First-principles data

Mg2SSe (P3m1), at 4 GPa
functional: DFT-PBE
unit cell dimension a: 4.062 angstrom
length of lattice vector c: 6.502 angstrom
crystallographic density D_x: 2.853 g cm⁻³
average nearest-neighbor distance ⟨d_NN⟩: 2.443 angstrom
d_min(Se–first shell): 2.504 angstrom
distance from Se to its farthest first-shell neighbor: 2.542 angstrom

Pt3PdGe2Si2 (No. 6)
functional: SCAN
near-Fermi-level density of states (DOS, window half-width ≈ 0.2 eV): 0.231 states/eV per atom

Cd2AsI (R-3m)
functional: DFT-PBE
V/N: 28.0 Å3/atom

CsCl-type ScAg
functional: PET-OMat-S (machine-learned potential)
bulk modulus K: 77 GPa